| formula | case | theory | remark | result |
|---|---|---|---|---|
| pristine Si(001)(2×1) | band of the Si-H stretch of SiH bonded to three Si (one mode per cell) at the reacting site after the step H2O(g) → OH* + H* (at the two atoms of one dimer (bare Si and bare Si)), slab model with a cell area of 2.4 nm² | GGA-PBEsol | not checked against measurements; the product may have lower forms | surface-normal component of the infrared intensity per cell 13 km/mol |
| amorphous SiO$_{2}$ surface model (OH coverage = 4.1 nm⁻²) | band of the Mo-Cl stretch of Cl bonded to Mo (mixed with the skeletal bend at Si bonded to four O; skeletal bend at Mo bonded to four Cl and two O; 2 modes per cell) at the reacting site before the step O-H* + O-MoCl4* → (O)2MoCl3* + HCl (earlier: MoCl5 binds at O-H and loses Cl as HCl), slab model with a cell area of 1.5 nm² | GGA-PBEsol | not checked against measurements; one small patch, and a learned potential made the glass; less sure, as it couples to atoms that were held | surface-normal component of the infrared intensity per cell 50 km/mol |
| (0001) surface of β-Si$_{3}$N$_{4}$ bearing 6.0 NH$_{2}$ and 6.0 NH per square nanometer | band of the bend of NH bonded to two Si (the lower in wavenumber of 2 such; one mode per cell) at the reacting site before the step N-H* + Hf(NEtMe)4 → N-Hf(NEtMe)3* + HNEtMe, slab model with a cell area of 1.5 nm² | rev-vdW-DF2 | not checked against measurements | surface-normal component of the infrared intensity per cell 1.9 km/mol |
| otherwise H-covered 3C-SiC(001)-2×1 | band of the bend of SiH bonded to two C and Si (the higher in wavenumber of 2 such; one mode per cell) at the reacting site before the step C2H2(g) → C2H2* (at the two atoms of one dimer (bare Si and bare Si)), slab model with a cell area of 1.5 nm² | GGA-PBEsol | not checked against measurements; less sure, as it couples to atoms that were held | surface-normal component of the infrared intensity per cell 0.0 km/mol |
| NH$_{2}$/H-terminated AlN(10$\bar{1}$0) (one NH$_{2}$ on each surface Al, one H on each surface N) | band of the bend of NH bonded to three Al (the highest in wavenumber of 3 such; one mode per cell) at the reacting site after the step N-H* + HfCl4 → N-HfCl3* + HCl, slab model with a cell area of 0.9 nm² | GGA-PBEsol | not checked against measurements; the product may have lower forms; rough, from few k-points | in-plane infrared intensity I$_{x}$ + I$_{y}$ per cell 130 km/mol |
| amorphous Al$_{2}$O$_{3}$ surface model (OH coverage = 7.2 nm⁻²) | band of the bend of OH bonded to two Al (the highest in wavenumber of 6 such; one mode per cell), slab model with a cell area of 1.1 nm² | GGA-PBEsol | not checked against measurements; one small patch, and a learned potential made the glass | surface-normal component of the infrared intensity per cell 33 km/mol |
| hydroxylated (001) surface of monoclinic HfO$_{2}$ with 7.6 bridging OH groups per nm² | band of the bend of OH bonded to two Hf (mixed with the bend of OH bonded to three Hf; the 4th highest in wavenumber of 5 such; one mode per cell) at the reacting site after the step O-H* + HfCl4 → O-HfCl3* + HCl, slab model with a cell area of 1.1 nm² | rev-vdW-DF2 | not checked against measurements; the product may have lower forms; less sure, as it couples to atoms that were held | surface-normal component of the infrared intensity per cell 19 km/mol |
| H-saturated Ge(100)-2×1 (two H per dimer, one on each Ge) | band of the bend of GeH bonded to three Ge (4 modes per cell) at the reacting site before the step Ge-H* + HfCl4 → Ge-HfCl3* + HCl, slab model with a cell area of 1.3 nm² | GGA-PBEsol | not checked against measurements; rough, from few k-points | in-plane infrared intensity I$_{x}$ + I$_{y}$ per cell 2200 km/mol |
| clean Si0.25Ge0.75(001)-2×1 | band of the antisymmetric deformation of GeH3 bonded to Si (2 modes per cell) at the reacting site after the step GeH4(g) → GeH3* + H* (at the two atoms of one dimer (bare Si and bare Si)), slab model with a cell area of 2.5 nm² | GGA-PBEsol | not checked against measurements; the product may have lower forms | surface-normal component of the infrared intensity per cell 1.7 km/mol |
| hydroxylated (111) surface of bixbyite Y$_{2}$O$_{3}$ with a bridging OH density of 3.1 nm⁻² | band of the bend of OH bonded to three Y (the lower in wavenumber of 2 such; 6 modes per cell), slab model with a cell area of 1.9 nm² | GGA-PBEsol | not checked against measurements; rough, from few k-points | in-plane infrared intensity I$_{x}$ + I$_{y}$ per cell 990 km/mol |
| hydroxylated bixbyite In2O3(111), with 3.4 bridging OH per nm² | band of the O-H stretch of OH bonded to three In (3 modes per cell) at the reacting site before the step O-H* + HfCl4 → O-HfCl3* + HCl, 1.8 nm² cell | r2SCAN+rVV10 | not checked against measurements | surface-normal component of the infrared intensity per cell 50 km/mol |
| diamond C(111):H surface (one H per top-layer C) | band of the skeletal bend at Mo bonded to C, Cl and two O (mixed with the Mo-Cl stretch of Cl bonded to Mo; one mode per cell) at the reacting site after the step C-H* + MoO2Cl2 → C-MoO2Cl* + HCl, slab model with a cell area of 0.9 nm² | GGA-PBEsol | not checked against measurements; the product may have lower forms; less sure, as it couples to atoms that were held | surface-normal component of the infrared intensity per cell 3.2 km/mol |